Simulation summary

## Be2Zn3CdSe3STe2 [P1]
PBEsol results
relative permittivity εr (electronic contribution, averaged over directions): 7.476
mean long-wavelength refractive index: 2.734

## cesium potassium palladium chloride CsKPdCl4 [Pmmm], +1.5% biaxial strain in the (001) plane
r2SCAN results
longest Pd–X distance (X = first-shell neighbor): 2.323 Å
strain perpendicular to the (001) plane: -0.877 %

## potassium scandium bismuth oxide KSc2BiO6 [R3], at 8 GPa
WC results
cell volume per atom: 12.8 Å3/atom

## Ba3GeO5 [P-43m]
BLYP results
lowest Γ-point phonon frequency excluding acoustic modes (imaginary reported as negative): 68.14 cm^-1
relative permittivity εr (electronic contribution, averaged over directions): 3.543
mean long-wavelength refractive index: 1.882
double refraction (ne − no): 0.000
measured: Ba3GeO5 (tetragonal): refractive index 1.91 (at 589 nm, greatest principal value)

## NaCP [Cc]
PBEsol results
VRH shear modulus G: 6.35 GPa
VRH-averaged elastic modulus E: 15.17 GPa
frequency of the highest optical mode at Γ in the computed cell: 1188 cm^-1
νH: 0.194
longitudinal sound velocity vl (polycrystalline): 3.095 km s⁻¹
polycrystalline transverse sound velocity: 1.907 km s⁻¹

## Ba2AlNbO6 [Fm-3m], -1.2% uniaxial strain along [111]
PET-OMat-S+D3(BJ) (machine-learned potential) results
E_strain: 1.749 meV atom⁻¹
uniaxial stress (tension positive): -3.639 GPa

## ScSbFe2O6 [R3]
PBEsol results
remark: not the ground state
cell volume per atom: 11.2 Å3/atom

## Sc-Mn-Ir compound Sc2Mn3Ir [R-3m]
HSE06 results
remark: doubtful: it relaxed to a cell whose proportions differ from the given one's by over 8%
electronic density of states near the Fermi level (within about 0.2 eV): 0.722 states/eV per atom
degree of spin polarisation around EF: -40.83 %
elastic modulus C11: 53.25 GPa
elastic modulus C12: 90.04 GPa
elastic modulus C13: 77.13 GPa
elastic modulus C33: 94.55 GPa

## Hg2SSe [Pmc21]
PBEsol results
lowest Γ-point phonon frequency excluding acoustic modes (imaginary reported as negative): 21.18 cm^-1
Tr(κL)/3 at room temperature: 0.874 W/m-K
isotopically pure lattice thermal conductivity κ_pure at room temperature, averaged over x, y and z: 0.877 W/m-K

## SnGeSeTe [Pmc21]
optB88-vdW results
cell volume per atom: 30.6 Å3/atom

## Rh2PdAuNi4Ge4 [I4mm]
v2-sregTM results
calculated energy band gap: 0.00 eV

## Ag3AuTeSe [R3], +0.8% biaxial strain in the (0001) plane
PET-MAD-S 1.6 (machine-learned potential) results
lowest Γ-point phonon frequency excluding acoustic modes (imaginary reported as negative): 42.05 cm^-1

## CaIn2SnO6 [R3], +1.5% biaxial strain in the (10-10) plane
HSE06 results
calculated lowest direct band-gap energy E_dir: 3.268 eV

## Hg3STe2 [Imm2]
PBEsol results
VRH shear modulus G: 14.38 GPa
VRH-averaged elastic modulus E: 39.11 GPa
νH: 0.360
longitudinal sound velocity vl (polycrystalline): 2.885 km s⁻¹
polycrystalline transverse sound velocity: 1.350 km s⁻¹
Debye temperature from elastic constants: 143.8 K

## hexagonal close-packed Ca
r2SCAN+D4 results
electronic density of states near the Fermi level (within about 0.4 eV): 1.311 states/eV per atom

## PdAgCu [P3m1]
rMS-RPBEl results
electronic density of states near the Fermi level (within about 0.2 eV): 0.409 states/eV per atom
average electron speed at the Fermi level: 7.451 10⁵ m/s